First-principles data

At the HSE06 on r2SCAN geometries level, an H on metal at interstitial H (charge -1) in amorphous In-Ga oxide (In:Ga = 2:1) (remark: such values missed their lab check, which had only other elements; a learned potential made the glass; some sites aren't minima in HSE06; some sites include a lasting rearrangement of the glass; most sites probably have a lower form) shows a size of the quadrupole coupling C_Q of ²H, mean over the 14 sites where it's bonded to 2 In of 0.056 MHz, a size of the quadrupole coupling C_Q of ²H, mean over the 3 sites where it's bonded to 3 In of 0.044 MHz and an average absolute quadrupolar coupling constant C_Q of H-2, 8 sites bonded to 1 In and 1 Ga of 0.068 MHz.
At the LC-ωPBE-D3(BJ)/SMD//B3LYP-D4 with no outer waters level, the aqueous conversion of [Ti(C6H6O7)(OH)(H2O)2]⁺ (distorted octahedral, singlet, ligand bound by 1 alcohol O and 2 carboxyl O, protonated at carboxyl O ×2) to [Ti(C6H7O7)(OH)2(H2O)2]⁺ (octahedral, singlet, ligand bound by 1 alcohol OH and 1 carboxyl O, protonated at carboxyl O ×2 and coordinated alcohol O) (balanced by liquid water; ligand, in any protonation state: citrate) (remark: not checked against measurements) shows a standard free energy change ΔG° at 25 °C of 19.3 kJ mol⁻¹.
At the rev-vdW-DF2 level, the reaction AlI* → Al* + I* on Al/Co-terminated CoAl(110) precovered with 5.5 P per nm² (cell cross-section 0.91 nm^2) (remark: this method missed its lab check on clean surfaces' barriers) shows a transition-state energy relative to the separately adsorbed products of 0.41 eV and an apparent activation energy relative to the gas-phase reactant of -1.80 eV.
At the r²SCAN level, Be on Al's site at the As core of the perfect 60° dislocation in AlAs [F-43m, No. 216] (Burgers vector 1/2⟨110⟩, line along ⟨110⟩, glide plane (111), core structure: glide set, with a 5/7 ring and a single period, one defect per 16.1 Å of line) shows a Be nearest-neighbour distance at the dislocation core (q = +1) of 2.19 Å, a Löwdin charge on Be at the dislocation core in charge state +1 of 1.39 e, a core-centre distance of the minimum-energy site, charge +1 of 3.4 Å and a percentage excess in Voronoi volume, in the pristine core, at its preferred site in charge state +1 of -5.5 %.
At the r2SCAN molecular dynamics level, one impact of a neutral 25 eV Ar atom on initially bare TiN(100), after 11.2 exchanges per nm² of N for 2 O (incident along the normal, on a line that passes 1.72 Å from O 0.4 Å above the top and 1.61 Å from O 0.2 Å above the top, slab at 0 K, depths below the host's highest atom, negative above it) (remark: one trajectory, not a mean) shows a projectile nearest-neighbour distance after 1.2 fs of 3.60 Å, a projectile nearest-neighbour distance after 7.1 fs of 3.04 Å, a projectile nearest-neighbour distance after 13 fs of 2.54 Å, a projectile nearest-neighbour distance after 19 fs of 2.16 Å, a projectile nearest-neighbour distance after 26.6 fs of 1.72 Å and a projectile nearest-neighbour distance after 29.4 fs of 1.63 Å.
At the LAK on r2SCAN geometries level, an O atom (bonded to 2 In and 2 Zn; 3.32 Å from the defect) at an O vacancy (charge 0; the missing O was bonded to 3 In; nearest metals In at 1.9 Å, In at 1.9 Å, In at 2.3 Å, Zn at 3.5 Å and Zn at 3.5 Å) in amorphous In-Ga-Zn oxide (In:Ga:Zn = 3:1:2) (remark: such values missed their lab check; a learned potential made the glass) shows a ¹⁷O quadrupolar coupling constant C_Q of 2.67 MHz.
According to r²SCAN, Co transport along the Σ11 (113)/[1-10] symmetric tilt grain boundary in face-centred cubic Cu (remark: this method missed its lab check) has an energy of the segregated solute minus that at its most stable site in bulk Cu of 0.00 eV.
At the r2SCAN+rVV10 level, the band of the Ru-C stretch of CH bonded to two C and Ru (2 modes per cell) at the reacting site after the step O-H* + Ru(EtCp)(dmpd) → O-Ru(EtCp)* + Hdmpd (dmpd = 2,4-dimethylpentadienyl) on hydroxylated monoclinic HfO2(-111), with 2.3 terminal OH and 2.3 bridging OH per nm² (1.3 nm² cell) (remark: not checked against measurements; the product may have lower forms) shows an infrared intensity I⊥ (per cell, field perpendicular to the surface plane) of 3.7 km/mol.
At the RPBE-D3//r2SCAN+rVV10 level, Sn(NMe2)4 adsorbed on hydroxylated wurtzite ZnO(10-10), with 3.0 terminal OH, 3.0 bridging OH and 3.0 H2O per nm² (coverage 0.75 per nm², reacted: SnC8H25N4 (with H from the surface, on O)) (remark: not checked against measurements; other products may be lower) shows a reactive adsorption energy from the gas (negative if exothermic) of -1.33 eV.
According to RPBE, B substituting for Si at the Σ9 (221)[1-10] symmetric tilt grain boundary of fluorite CoSi2 (0.79 solute atoms/nm²) (remark: not checked against measurements) has a segregation energy at the most favourable site relative to the corresponding bulk CoSi2 site, negative if bound of -1.03 eV.
According to r2SCAN with a full core hole, an O atom (neighbours Ga at 1.85 Å (which has 4 O), Ga at 1.95 Å (5 O), In at 2.10 Å (5 O); 2.66 Å from the defect) at an O vacancy (charge 0; the missing O was bonded to 3 In and 1 Ga; nearest metals Ga at 1.6 Å, In at 1.8 Å, In at 2.6 Å, In at 2.7 Å and Ga at 3.2 Å) in amorphous In-Ga-Zn oxide (In:Ga:Zn = 1:4:1) (1 eV broadening, energy scale calibrated to ZnO's measured peak) (remark: such values missed their lab check; a learned potential made the glass) has an O K-edge absorption onset at a cross section of 0.25 Mb of 532.05 eV, an intensity-weighted mean energy of the O K-edge absorption (528–548 eV) of 538.77 eV, an energy of the 1st of 3 peaks in the oxygen K-edge X-ray absorption spectrum of 534.5 eV, an O K-edge absorption peak energy (2nd of 3 peaks) of 539.3 eV and an energy position of peak 3 of 3 in the O K-edge absorption spectrum of 542.0 eV.
At the rev-vdW-DF2 level, the elementary step MoI4* → MoI3* + I* on tetragonal MoSi2(112) (Si termination) with CH3 pre-adsorbed at 6.5 per nm² (cell cross-section 1.24 nm^2) (remark: the layer has a lower arrangement that the search missed; the barrier may be far too high, as the path may not begin at the reactant's lowest pose; the surface itself rearranges; the layer rearranges into a higher form than its reference, and a lower one may exist; close to its periodic image, so may depend on the cell's size; may include a further rebuilding of the surface; getting through the layer probably has a higher barrier) shows a molybdenum-iodine distance in the activated complex (bond being broken) of 3.42 Å, a magnitude of the TS imaginary frequency with the slab atoms held fixed of 37 1/cm, a q_ads(TS), net Bader charge of -0.75 e and a ZPE correction to Ea,fwd of 0.00 eV.
At the r²SCAN level, the Cl interstitial in Mo3Si [Pm-3n, No. 223] (energetically preferred site, Cl with 1 Si and 3 Mo neighbors, referenced to Cl2 gas) (remark: not checked against measurements) shows an E_sol (no ZPE) of 7.63 eV and a zero-point-corrected energy of solution ΔE_sol of 7.69 eV.
According to r2SCAN+rVV10, the band of the antisymmetric C-H stretch of CH2 bonded to two C (mixed with the antisymmetric C-H stretch of CH3 bonded to C; antisymmetric C-H stretch of CH2 bonded to C and Si; one mode per cell) at the reacting site after the step O-H* + Si(nPr)(OMe)3 → O-Si(nPr)(OMe)2* + MeOH on α-cristobalite SiO2(101) with 4.9 single silanols per nm² (1.6 nm² cell) (remark: the product may have lower forms) has a mean length of the bonds involved in the stretch of 1.095 Å, a Cartesian harmonic force constant k coupling the two atoms along their bond of 29.2 eV/Å² and an assigned motion's contribution to the vibrational band of 62 %.
At the LAK on r2SCAN geometries level, the P63mc phase of GaN incorporating 2.7×10²¹ Sc atoms per cm³ in place of 6.25% of its Ga atoms (periodically repeated neutral dopants, lattice constants fixed at the undoped r2SCAN values, no SOC) (remark: the same calculation in HSE06 missed its lab check) shows a calculated doping-induced band gap change between the host-like band edges of 0.202 eV.
At the HSE level, an O vacancy complexed with N at the O position in theta-Al2O3 (charge 0, spin 1/2, on the O site with 3 Al at a mean 1.83 Å and the O site with 4 Al at a mean 1.93 Å, about Cs symmetry, nucleus: O with 3 Al at 1.76 to 1.88 Å, 3.19 Å from the atom with the most spin, mean of 2 alike) (remark: this charge is never the stable one) shows a ¹⁷O HFC principal value Aii (lowest in magnitude) of -10.0 MHz, an intermediate-magnitude principal value of the ¹⁷O hyperfine tensor of -10.2 MHz, a ¹⁷O A-tensor eigenvalue of largest magnitude of -17.3 MHz and a core-polarization contribution to the ¹⁷O isotropic hyperfine coupling constant of 1.64 MHz.
At the r2SCAN on r2SCAN+rVV10 geometries level, a surface Ti atom (bonded to 8 Si, and to N of the adsorbate; 0.1 Å below the adsorbate-free surface's top heavy atom) beside intact adsorbed NH on bare TiSi2 (001) substrate (C54 phase) (0.64 nm⁻² coverage) (remark: the thin slab distorts; the surface is metastable, as it has a lower form) shows a Ti Bader charge (ground state) of 1.22 e and a Bader atomic charge q(Ti) in the core-hole final state, hole charge counted of 0.82 e.
At the GGA-PBEsol level, the band of the symmetric N-H stretch of weakly hydrogen-bonded NH2 bonded to Hf and Si (one mode per cell) at the reacting site after the step N-Hf(NH2)(NEtMe)2* + NH3 → N-Hf(NH2)2(NEtMe)* + HNEtMe (earlier: Hf(NEtMe)4 binds at N-H and loses NEtMe as HNEtMe, then NH3 replaces the grafted group's NEtMe with NH2, releasing HNEtMe) on β-Si3N4(0001) with NH2 and NH coverages of 6.0 and 6.0 nm⁻² (supercell cross-section 1.5 nm²) (remark: not checked against measurements; the product may have lower forms) shows an infrared intensity I⊥ (per cell, field perpendicular to the surface plane) of 0.2 km/mol.
At the HSE level, B on C's site next to a vacancy of C in C [Fd-3m] (net spin 2 μB at charge -1 and 1 μB at charge -2) (remark: the pair isn't bound at some charges; such energies were too low in their lab check) shows a vertical emission energy for recombination of a conduction band electron with the defect in charge state -1 of 0.82 eV, an E_abs for electron photoemission to the conduction band from q = -2 (vertical) of 1.18 eV, an Eem^vert (h⁺ capture, initial q = -2) of 4.12 eV and an optical ionization energy (vertical) for hole detrapping from charge -1 of 4.47 eV.
According to HSE06 on r2SCAN geometries, an In atom (bonded to 6 O; 2.36 Å from the defect) at an O vacancy (charge +2; the missing O was bonded to 3 In and 1 Ga; nearest metals In at 2.4 Å, In at 2.4 Å, Ga at 2.5 Å, In at 2.6 Å and Ga at 3.1 Å) in amorphous In-Ga-O with In:Ga = 1:1 (remark: such values missed their lab check, which had only other elements; a learned potential made the glass; includes a lasting rearrangement of the glass; the sign means little, as η is near 1) has a ¹¹⁵In quadrupolar coupling constant C_Q of -346 MHz.
According to r²SCAN, a Ga atom (bonded to 4 O; 3.17 Å from the defect) at an O vacancy holding one H (charge -1; as H on metal; the missing O was bonded to 1 In, 1 Ga and 1 Zn; nearest metals Ga at 1.8 Å, Zn at 2.1 Å, In at 2.6 Å, Zn at 3.0 Å and Ga at 3.2 Å) in a-InGaZnO (In:Ga:Zn = 1:2:1) (remark: such values missed their lab check; a learned potential made the glass; it may ionize in a larger cell; metals trap two of the electrons, and in HSE06 such forms are almost never as stable as charge +1) has a ⁷¹Ga quadrupole coupling C_Q (eQV_zz/h) of -12.6 MHz and an EFG asymmetry parameter η of 0.40.
According to HSE, interstitial O near the interface of monoclinic HfO2(001) on amorphous SiO2 (0.3 Å into the monoclinic HfO2 from interface 2, bonded to 2 O at charge +2, bonded to 2 Hf + 1 Si at charge -2) (remark: one site in one model; the defect moves or rebonds away from this site; its depth differs with its charge; this method missed its lab check) has an Et − EV (+2/+1, m-HfO2) of 0.56 eV, a (+2/+1) defect level below EC of monoclinic HfO2 of 5.12 eV, a (+2/+1) charge transition level above the VBM of amorphous SiO2 of 1.17 eV, an E_CBM(a-SiO2) − ε(+2/+1) of 6.30 eV, an Et − EV (+1/0, m-HfO2) of 1.92 eV and a (+1/0) defect level below EC of monoclinic HfO2 of 3.76 eV.
At the harmonic transition-state theory on RPBE//rev-vdW-DF2 level, the surface reaction CH3CH2OH(ads) → CH3CHOH(ads) + H(ads) on Cp-covered Ru(0001) (1.9 Cp nm⁻²) (cell cross-section 1.59 nm^2) shows a log10 kb (s⁻¹ per site, unit coverages) at 300 °C of 6.3.
According to r2SCAN+rVV10, the etch step (*Si)(*SiH)2SiH + F2(g) → (*Si)(*SiH)SiHF + *SiHF (F2 breaking the Si-Si chain bond) on Si(110) with a monolayer of H (one on each outermost Si atom) (supercell cross-section 1.25 nm²) (remark: the molecule's second half may instead land elsewhere or escape) has a μ⊥(products adsorbed) − μ⊥(initial surface) per cell, positive toward the vacuum of -0.11 e Å.
According to r²SCAN, Si at the Al position complexed with Ca at the La position in rhombohedral LaAlO3 [R-3c, No. 167] (q = 0, point group C1) has a ⟨d(Si–O)⟩ over 6 O neighbors of the defect Si of 1.814 Å and a net μ_spin of 0 Bohr magnetons.
At the rev-vdW-DF2 on r2SCAN+rVV10 geometries level, the reaction As-Se + H2 → As-H + H-Se of one molecule with one As-Se bond in amorphous As2Se3 (at one 2.42 Å bond picked as typical, with the attacked As bonded to 3 Se, and the leaving Se to 2 As at an angle of 91° to the bond) (remark: the same calculation in r2SCAN+rVV10 missed its lab check on reaction energies; a learned potential made the glass; the attacked bond doesn't fully break) shows an energy change on reaction, starting from the free gas and the gas-free glass (negative when favoured) of 0.91 eV.
According to LAK ΔSCF on r2SCAN geometries, a Ga atom (neighbours O at 1.88, 1.88, 1.94, 1.96 and 2.10 Å; nearest metal Zn at 2.73 Å; 2.7 Å from the defect) at interstitial H (charge +1; as a hydroxyl; nearest metals Zn at 2.3 Å, Zn at 2.5 Å, Ga at 2.7 Å, Ga at 3.0 Å and In at 3.0 Å) in amorphous InGaZnO4 (cooled at 270 K/ps) (remark: not checked against measurements; a learned potential made the glass; without the cell's charged background, about 0.2 eV higher per unit of positive charge) has a XPS chemical shift ΔEb of the Ga 2p level relative to its mean in the defect-free film of 0.55 eV.
According to RPBE, a Si DB backed by three O atoms near the Si(001)/SiO2 interface (3.1 Å into the amorphous SiO2 from interface 1, total charge 0, reaction: Si• + HF → Si-F + H) (remark: one path at one site in one model; not checked against measurements) has a relative energy of the initial state (zero: separated neutral dangling bond and HF gas molecule) of -0.11 eV, an ETS relative to neutral DB + HF(g) of 0.69 eV and a ΔE(∞), reactants and products each at infinite separation of -0.78 eV.
At the ωB97X-D3(BJ) level, the TS for gas-phase activation of CH3CH2I by Ru(CH2CHCH2)2 via oxidative addition to form Ru(CH2CHCH2)2(C2H5)I (S = 0 pathway) shows a d(C–I) of the breaking bond of 2.22 Å, an order of the breaking carbon-iodine bond from Mayer analysis of 0.86, a length of the developing ruthenium–carbon bond of 2.24 Å, a Mayer bond order of the developing ruthenium–carbon bond of 0.32, a length of the developing ruthenium–iodine bond of 2.71 Å and a Mayer bond order of the developing ruthenium–iodine bond of 0.49.
At the ωB97X-D3(BJ) level, the TS of the protolysis SnCl4(g) + PH3(g) → Sn(PH2)Cl3(g) + HCl(g) (S = 0 pathway) shows a length of the developing hydrogen–chlorine bond of 1.66 Å and a Mayer bond order of the developing hydrogen–chlorine bond of 0.37.
According to LAK on r2SCAN geometries, an O atom (bonded to 2 Ga and 1 Zn; 3.23 Å from the defect) at an O vacancy holding one H (charge +1; as H on metal; the missing O was bonded to 3 Ga; nearest metals Ga at 1.9 Å, Ga at 2.4 Å, Ga at 2.8 Å, Zn at 2.9 Å and Zn at 3.4 Å) in amorphous Ga-Zn-O with Ga:Zn = 1:1 (remark: such values missed their lab check; a learned potential made the glass) has a ¹⁷O quadrupolar coupling constant C_Q of -3.01 MHz.
According to PBEsol ΔSCF on HSE06 geometries, an N atom (bonded to 1 Al at 1.89 Å and 3 Ga at 1.93 to 1.98 Å; 3.2 Å from the defect's centre; 1.0 Å into the Al0.25Ga0.75N from the interface at the Ga face (0001) of GaN) at an N vacancy (charge -1; 1.0 Å into the Al0.25Ga0.75N from the interface at the Ga face (0001) of GaN) in a stack of pseudomorphic Al0.25Ga0.75N on GaN(0001) (remark: atoms' shifts narrowly missed their lab check; one small model of the interface; the alloy is an ordered stand-in) has a N 1s core-level shift relative to the same atom in the defect-free structure of -0.60 eV, an initial-state component of the N 1s CLS vs. the same atom in the defect-free cell of -0.47 eV and a final-state contribution to the N 1s core-level shift relative to the same atom without the defect of -0.13 eV.